Calculated properties

Task: estimate the r2SCAN+rVV10 result for a substrate-free ZrO₂ film with a thickness of 4 cation layers, cut parallel to the (001) plane of the polar Pca21 crystal (polar axis c, with 1 × (OH⁻ added on the positive face and H⁺ added on the negative face) per 27 Å² cell) (remark: not checked against measurements; sensitive to the arrangement of H).
Answer: vacuum level on the side the polarization points toward minus that on the opposite side -0.07 eV

Q: What does r2SCAN on r2SCAN+rVV10 geometries give for a substrate-free Hf₀.₅Zr₀.₅O₂ film with a thickness of 5 cation layers, cut parallel to the (111) plane of the polar Pca21 crystal (polar axis c, Hf and Zr in alternate planes, with 2 H2O taken up on each face per 45 Å² cell) (remark: not checked against measurements; sensitive to the arrangement of H)?
A: The vacuum level on the side the polarization points toward minus that on the opposite side is -1.44 eV.

Q: What does HSE06 on r2SCAN+rVV10 geometries give for a substrate-free HfO₂ film with a thickness of 8 cation layers, cut parallel to the (011) plane of the polar Pca21 crystal (polar axis c, with 1 × (O replaced by NH) on each face per 37 Å² cell) (remark: not checked against measurements; it may have no barrier to the lower form; sensitive to the arrangement of H; only metastable)?
A: The vacuum level on the side the polarization points toward minus that on the opposite side is -1.37 eV.